Simulation summary

Task: estimate the G0W0@r²SCAN (with r²SCAN's spin-orbit coupling added) result for tetragonal K4HfSe4 [#137].
Answer: calculated direct QP gap (G₀W₀+SOC) 4.61 eV and calculated ΔEg (direct minus fundamental, SOC-corrected G0W0) 0.00 eV

Task: estimate the G0W0@r²SCAN (with r²SCAN's spin-orbit coupling added) result for tetragonal Sr5Bi3N [#140].
Answer: calculated direct QP gap (G₀W₀+SOC) 1.02 eV and calculated ΔEg (direct minus fundamental, SOC-corrected G0W0) 0.02 eV

Q: What does G0W0@r²SCAN (with r²SCAN's spin-orbit coupling added) give for monoclinic ordered Bi2Te0.5S2.5 [#12]?
A: The calculated direct QP gap (G₀W₀+SOC) is 0.43 eV and the calculated ΔEg (direct minus fundamental, SOC-corrected G0W0) is 0.03 eV.

Q: What does G0W0@r²SCAN (with r²SCAN's spin-orbit coupling added) give for Cd2SiTe4 [I-4]?
A: The calculated direct QP gap (G₀W₀+SOC) is 1.85 eV and the calculated ΔEg (direct minus fundamental, SOC-corrected G0W0) is 0.00 eV.